BeHgZn2S4 in R3m, +1.5% uniaxial strain along [1-100] by r2SCAN meta-GGA => volume 19.8 Å³/atom
K2V2Br5Cl in Amm2 by vdW-DF2 (remark: not the ground state) => volume 31.0 Å³/atom
Zn5S3Te2 in C2, -1.5% uniaxial strain along [010] by Stillinger-Weber (force field) => volume 23.3 Å³/atom
Ba$_{2}$TiMnSe$_{6}$ in No. 164 by DFT (PBEsol) (remark: not the ground state) => volume 24.2 Å³/atom
Ga$_{3}$AlNAs$_{3}$ in No. 38 by r2SCAN meta-GGA => volume 19.7 Å³/atom
La4Pt2Cu3Ag3 in Fmm2 by r2SCAN meta-GGA => volume 22.8 Å³/atom
SnGe$_{3}$ in No. 63 by BEEF-vdW => volume 27.5 Å³/atom
MoW3O12 in Pm by DFT (PBEsol) => volume 13.9 Å³/atom